Calculations on the reaction O-H* + TiCl4 → O-TiCl3* + HCl on TiN(111) ending in a complete oxygen layer at the would-be nitrogen sites, with every third O atom bonded to H (0.93 nm² cell, gas at 10 Pa) with transition-state theory on optB88-vdW//r2SCAN+rVV10 (remark: not checked against measurements; a structure isn't fully relaxed) yield a Arrhenius activation energy of desorption of the gaseous product (250 °C) of 0.16 eV and a log10 of the rate constant of desorption of the gaseous product in s⁻¹ (250 °C) of 12.2.
Calculations on the reaction OH* + H2 → H* + H2O on amorphous MoO3 with 4.1 OH per nm² (a model of molybdenum's native oxide) (1.46 nm² cell, gas at 10 Pa) with transition-state theory on optB88-vdW//r2SCAN+rVV10 (remark: not checked against measurements; one patch of a glass that a learned potential made; other bonds change too) yield a Arrhenius activation energy of desorption of the gaseous product (250 °C) of 0.77 eV and a log10 of the rate constant of desorption of the gaseous product in s⁻¹ (250 °C) of 9.5.
Calculations on the reaction [C4H10O3P]* + Ru(tmm)(CO)3 → [C4H10O3P]Ru(tmm)(CO)2* + CO (Ru(tmm)(CO)3 = tricarbonyl(trimethylenemethane)ruthenium) at a full inhibitor layer of butylphosphonic acid (bound by BuPO3H2 + OH* → PC4H10O3* + H2O; 3.4 per nm²), less one molecule per cell, on OH-terminated amorphous SiO$_2$ (4.1 OH nm⁻²) (1.45 nm² cell, gas at 10 Pa) with transition-state theory on r2SCAN+rVV10 (remark: not checked against measurements; one patch of a glass that a learned potential made; the slab has a lower form; with estimated vibrations) yield a Arrhenius activation energy of desorption of the gaseous product (250 °C) of 0.24 eV, a log10 of the prefactor of desorption of the gaseous product in s⁻¹ (250 °C) of 15.1 and a log10 of the rate constant of desorption of the gaseous product in s⁻¹ (250 °C) of 12.9.
With transition-state theory on r2SCAN+rVV10, we obtain for the reaction [C5H6O2]H* + Ta(NMe2)5 → [C5H6O2]Ta(NMe2)4* + HNMe2 (Ta(NMe2)5 = pentakis(dimethylamido)tantalum) at a full inhibitor layer of acetylacetone (enol) (bound by Hacac → C5H7O2* + ½ H2; 2.5 per nm²) on Ru (0001), bare (1.57 nm² cell, gas at 10 Pa) (remark: not checked against measurements; with estimated vibrations) a Arrhenius activation energy of desorption of the gaseous product (250 °C) of 0.78 eV, a log10 of the prefactor of desorption of the gaseous product in s⁻¹ (250 °C) of 17.1 and a log10 of the rate constant of desorption of the gaseous product in s⁻¹ (250 °C) of 9.6.
With transition-state theory on r2SCAN+rVV10, we obtain for the reaction [C6H6N]* + Ti(NMe2)4 → NMe2* + [C6H6N]Ti(NMe2)3 (Ti(NMe2)4 = tetrakis(dimethylamido)titanium) at a full inhibitor layer of aniline (bound by aniline + OH* → C6H6N* + H2O; 2.7 per nm²), less one molecule per cell, on OH-terminated amorphous TiO$_2$ (4.1 OH nm⁻²) (1.46 nm² cell, gas at 10 Pa) (remark: not checked against measurements; one patch of a glass that a learned potential made; with estimated vibrations) a Arrhenius activation energy of desorption of the gaseous product (250 °C) of 1.04 eV, a log10 of the prefactor of desorption of the gaseous product in s⁻¹ (250 °C) of 20.3 and a log10 of the rate constant of desorption of the gaseous product in s⁻¹ (250 °C) of 10.2.
With transition-state theory on ωB97M-V//r2SCAN+rVV10, we obtain for the reaction N-H* + Hf(OtBu)4 → N-Hf(OtBu)3* + tBuOH (Hf(OtBu)4 = tetrakis(tert-butoxo)hafnium) on amorphous Si3N4 with 4.3 NH2 and 4.3 NH per nm² (2.33 nm² cell, gas at 10 Pa) (remark: not checked against measurements; its edge-sharing tetrahedra may be unusually reactive; one patch of a glass that a learned potential made; the slab has a lower form) a Arrhenius activation energy of desorption of the gaseous product (250 °C) of 0.68 eV and a log10 of the rate constant of desorption of the gaseous product in s⁻¹ (250 °C) of 11.9.
With transition-state theory on rev-vdW-DF2//r2SCAN+rVV10, we obtain for the reaction OH* + CF3COOH → O2CCF3* + H2O on OH-terminated amorphous HfO$_2$ (6.7 OH nm⁻²) (1.19 nm² cell, gas at 10 Pa) (remark: not checked against measurements; an upper limit; one patch of a glass that a learned potential made; with estimated vibrations) a Arrhenius activation energy of desorption of the gaseous product (250 °C) of 0.51 eV and a log10 of the rate constant of desorption of the gaseous product in s⁻¹ (250 °C) of 10.9.
Calculations on the reaction C4H11O3Si* + H* → C4H10 + H2O3Si* at a full inhibitor layer of butyltrihydroxysilane (bound by Si(nBu)(OH)3 + OH* → SiC4H11O3* + H2O; 3.6 per nm²) on amorphous Al2O3 with 7.2 OH per nm² (1.11 nm² cell) with transition-state theory on optB88-vdW//r2SCAN+rVV10 (remark: r2SCAN+rVV10 missed its lab check on layers' densities and losses; one patch of a glass that a learned potential made; the slab has a lower form) yield a Arrhenius activation energy of desorption of the gaseous product (250 °C) of 0.45 eV and a log10 of the rate constant of desorption of the gaseous product in s⁻¹ (250 °C) of 11.0.